Computed values

LiLa4AuO8 (Cmmm), mobile electrons; r2SCAN + SOC; maximum PF/τ at 300 K: 9.3 ×10¹⁰ W/(m K² s); maximum PF/τ at 600 K: 17 ×10¹⁰ W/(m K² s); maximum PF/τ at 900 K: 24 ×10¹⁰ W/(m K² s)
ZnIn2Se3S (P1), at 300 K; r2SCAN+rVV10; cubic-to-harmonic force ratio in percent at classical thermal displacements: 20; percent of heat-carrying phonon scattering due to four-phonon processes: 10; wave-like tunneling share of κ_L in percent: 1